crystal & case & theory & remark & result \\
\hline
the reaction Rh(cod)(Cp)* + O* → Rh(cyclo[CH2CH2CHCHCH2CHCHCH])(Cp)* + OH* on Rh(100) & cod: 1,5-cyclooctadiene & harmonic transition-state theory on rev-vdW-DF2 & this method missed its lab check on barriers; an adsorbate's ring lies on the surface, and has nearly left its metal; a lower path, on which other bonds change too, may exist & log10 of the site-normalized backward rate constant in s⁻¹ at unit coverages, 300 °C -15.0 \\
Mn_4 adsorbed on pristine β-Mo$_2$N(001) & lowest-energy isomer identified, without surface reaction & GGA-PBEsol & the same calculation in r2SCAN+rVV10 missed its lab check; rests on an intact structure that is metastable against reacting with the surface & adatom detachment energy (one atom, final state an isolated adatom) 0.76 eV \\